First-principles data

Q: What does SevenNet-l3i5 (machine-learned potential) give for SnPb3Se2Te2 (I4/mmm) (remark: doubtful: the cell and its end members may not have kept one structure)?
A: The energy of mixing from Pb2SeTe and Sn2SeTe in the P4/mmm structure is -1.713 meV/atom.

Task: estimate the DFT-LDA result for SnPbSeTe (I-4m2) (remark: doubtful: the cell and its end members may not have kept one structure).
Answer: energy of mixing from Pb2SeTe and Sn2SeTe in the P4/mmm structure 3.851 meV/atom